First-principles data

Compound; Symmetry; System; Method; Result
Pt₂GeNi; #31; -; WC; density of states within about 0.2 eV of the Fermi energy 0.750 states/eV per atom
Cr2WMoN4; Pmm2; -1.5% biaxial strain in the (001) plane; GGA-PBE; "density of states within about 0.2 eV of the Fermi energy 0.578 states/eV per atom; spin polarization near the Fermi level 16.22 %; largest on-site spin moment 1.073 Bohr magnetons"